Computed values

Calculations on Ta4NiGa [I422, tetragonal] with r²SCAN yield a states at the Fermi level per eV per atom of its element (Ta 5d) of 0.90, a states at the Fermi level per eV per atom of its element (Ni 3d) of 0.65, a states at the Fermi level per eV per atom of its element (Ga 4s) of 0.030 and a states at the Fermi level per eV per atom of its element (Ga 4p) of 0.27.
With r²SCAN, we obtain for Nb3MoCo2 [Fmm2, orthorhombic] a bulk modulus of 226 GPa.